Simulation summary

Crystal  Space group  System  Theory  Result
CaMg$_{3}$SiN$_{4}$(110)  No. 88  Ca termination above Ca and N  DFT (r2SCAN)  occupied surface-state energy referenced to the valence band top 0.63 eV; surface LUMO depth below the bulk conduction band minimum 1.50 eV; direction-averaged surface stress (tensile positive) -0.6 N/m
kieserite-type ZnSeO$_{4}$·H$_{2}$O(111)  -  O termination above O  DFT (r2SCAN)  occupied surface-state energy referenced to the valence band top 0.54 eV; direction-averaged surface stress (tensile positive) 1.0 N/m
LaV$_{3}$O$_{9}$(001)  No. 11  2 O termination above VO  DFT (r2SCAN)  occupied surface-state energy referenced to the valence band top 0.10 eV; direction-averaged surface stress (tensile positive) 1.2 N/m
Na$_{5}$VO$_{5}$(100)  No. 57  a half-occupied layer of Na$_{2}$O$_{2}$ termination above 2 O  DFT (r2SCAN)  occupied surface-state energy referenced to the valence band top 0.45 eV; direction-averaged surface stress (tensile positive) 0.4 N/m
ZnSc$_{2}$S$_{4}$(110)  No. 227  a half-occupied layer of ScS$_{2}$ termination above ZnScS$_{2}$  DFT (r2SCAN)  occupied surface-state energy referenced to the valence band top 0.21 eV; direction-averaged surface stress (tensile positive) -0.2 N/m
Sr3(AsO4)2  R-3m  (10-11) surface, ending in half a plane of Sr over Sr and O  DFT (r2SCAN)  occupied surface-state energy referenced to the valence band top 0.28 eV; direction-averaged surface stress (tensile positive) 0.3 N/m
C10H15CaNO9P2  No. 2  (001) face, terminated by H over O  r2SCAN+rVV10  occupied surface-state energy referenced to the valence band top 0.19 eV; direction-averaged surface stress (tensile positive) 0.5 N/m
ReO3-type scandium fluoride(110)  -  a half-occupied layer of F termination above ScF  DFT (r2SCAN)  occupied surface-state energy referenced to the valence band top 1.14 eV; direction-averaged surface stress (tensile positive) -0.7 N/m
Sr$_{2}$Ru$_{3}$O$_{8}$(31$\bar{1}$)  No. 12  O termination above O and Ru  DFT (r2SCAN)  occupied surface-state energy referenced to the valence band top 0.11 eV; direction-averaged surface stress (tensile positive) 0.6 N/m
potassium oxopentachloromolybdate(V)  No. 62  (100) surface, a half-occupied layer of Cl termination above Cl  r2SCAN+rVV10  occupied surface-state energy referenced to the valence band top 0.26 eV; direction-averaged surface stress (tensile positive) 0.0 N/m
wurtzite MgTe  P63mc  (10-10) surface, ending in MgTe over MgTe  r2SCAN+rVV10  occupied surface-state energy referenced to the valence band top 0.14 eV; direction-averaged surface stress (tensile positive) 0.1 N/m
bismuth disulfide(010)  No. 12  BiS$_{2}$ termination above BiS$_{2}$  r2SCAN+rVV10  occupied surface-state energy referenced to the valence band top 0.13 eV; direction-averaged surface stress (tensile positive) 0.0 N/m
SrHfGe$_{2}$O$_{7}$(100)  No. 5  GeO termination above O  DFT (r2SCAN)  occupied surface-state energy referenced to the valence band top 0.86 eV; direction-averaged surface stress (tensile positive) -1.4 N/m
Ba$_{2}$SrO$_{3}$(103)  No. 70  Ba$_{2}$SrO$_{3}$ termination above Ba$_{2}$SrO$_{3}$  DFT (r2SCAN)  occupied surface-state energy referenced to the valence band top 0.19 eV; direction-averaged surface stress (tensile positive) 1.5 N/m
Na$_{3}$BeAlSi$_{2}$O$_{8}$(001)  No. 18  BeO$_{2}$ termination above 2 Na  DFT (r2SCAN)  occupied surface-state energy referenced to the valence band top 0.59 eV; surface LUMO depth below the bulk conduction band minimum 0.98 eV; direction-averaged surface stress (tensile positive) -1.2 N/m
InGaO$_{3}$ II(10$\bar{1}$0)  -  GaO$_{2}$ termination above In$_{2}$O$_{2}$  DFT (r2SCAN)  occupied surface-state energy referenced to the valence band top 0.57 eV; surface LUMO depth below the bulk conduction band minimum 0.16 eV; direction-averaged surface stress (tensile positive) 1.5 N/m
ScMoF$_{6}$(110)  No. 225  a half-occupied layer of F termination above ScMoF$_{2}$  r2SCAN+U  occupied surface-state energy referenced to the valence band top 0.64 eV; surface LUMO depth below the bulk conduction band minimum 0.53 eV; direction-averaged surface stress (tensile positive) -0.1 N/m
CoAuS$_{2}$(01$\bar{1}$5)  No. 166  a half-occupied layer of Au termination above S  DFT (r2SCAN)  occupied surface-state energy referenced to the valence band top 0.11 eV; direction-averaged surface stress (tensile positive) 0.6 N/m
CoRuF$_{6}$(0001)  No. 148  a half-occupied layer of Co termination above 3 F  r2SCAN+U  occupied surface-state energy referenced to the valence band top 0.35 eV; direction-averaged surface stress (tensile positive) -1.0 N/m
strontium yttrium tantalate(10$\bar{1}$)  No. 14  O termination above O and O  DFT (r2SCAN)  occupied surface-state energy referenced to the valence band top 0.49 eV; direction-averaged surface stress (tensile positive) 1.6 N/m
alpha-La$_{2}$WO$_{6}$(110)  -  O termination above 2 O, a half-occupied layer of W, La$_{2}$O, 2 O, O and LaO$_{2}$  DFT (r2SCAN)  occupied surface-state energy referenced to the valence band top 0.42 eV; direction-averaged surface stress (tensile positive) 0.6 N/m
K2NiF4-type strontium orthostannate(110)  No. 139  a half-occupied layer of O termination above Sr$_{2}$SnO$_{2}$  DFT (r2SCAN)  occupied surface-state energy referenced to the valence band top 0.20 eV; surface LUMO depth below the bulk conduction band minimum 0.58 eV; direction-averaged surface stress (tensile positive) 0.9 N/m
monoclinic strontium aluminate(100)  -  O termination above 2 O  DFT (r2SCAN)  occupied surface-state energy referenced to the valence band top 1.09 eV; surface LUMO depth below the bulk conduction band minimum 0.51 eV; direction-averaged surface stress (tensile positive) -1.3 N/m
Ba$_{2}$La(CO$_{3}$)$_{3}$F(013)  No. 11  F termination above 4 O  DFT (r2SCAN)  occupied surface-state energy referenced to the valence band top 0.20 eV; direction-averaged surface stress (tensile positive) 0.6 N/m
dolerophanite (copper oxysulfate)  -  (10$\bar{1}$) surface, O termination above O and Cu  DFT (r2SCAN)  occupied surface-state energy referenced to the valence band top 0.15 eV; direction-averaged surface stress (tensile positive) 0.5 N/m
zinc tantalate(010)  No. 60  2 O termination above Ta  DFT (r2SCAN)  occupied surface-state energy referenced to the valence band top 0.31 eV; surface LUMO depth below the bulk conduction band minimum 0.10 eV; direction-averaged surface stress (tensile positive) 2.2 N/m
BaMgF4  Cmc21  (100) surface, ending in BaMgF4 over BaMgF4  DFT (r2SCAN)  occupied surface-state energy referenced to the valence band top 0.44 eV; direction-averaged surface stress (tensile positive) 1.0 N/m
beryllium diphosphide(001)  No. 15  BeP termination above 2 P  DFT (r2SCAN)  occupied surface-state energy referenced to the valence band top 0.41 eV; direction-averaged surface stress (tensile positive) 0.9 N/m
Ca$_{2}$ZnAsN(001)  No. 11  Ca termination above As  DFT (r2SCAN)  occupied surface-state energy referenced to the valence band top 0.13 eV; surface LUMO depth below the bulk conduction band minimum 0.19 eV; direction-averaged surface stress (tensile positive) 0.1 N/m
Sc$_{3}$GaO$_{6}$(21$\bar{3}$4)  No. 148  Sc$_{2}$O$_{3}$ termination above Sc$_{2}$Ga$_{2}$O$_{6}$  DFT (r2SCAN)  occupied surface-state energy referenced to the valence band top 0.76 eV; surface LUMO depth below the bulk conduction band minimum 0.55 eV; direction-averaged surface stress (tensile positive) 0.7 N/m
C6H6Cl2FeN2S2  C2/c  (201) surface, ending in H over H, C, C (out of CCl), Cl (out of CCl), H, S, N and FeC2  r2SCAN+rVV10  occupied surface-state energy referenced to the valence band top 0.15 eV; direction-averaged surface stress (tensile positive) 0.0 N/m
AgCu$_{2}$TaS$_{4}$(101)  No. 111  a half-occupied layer of AgCu termination above S  DFT (r2SCAN)  occupied surface-state energy referenced to the valence band top 0.14 eV; direction-averaged surface stress (tensile positive) -0.1 N/m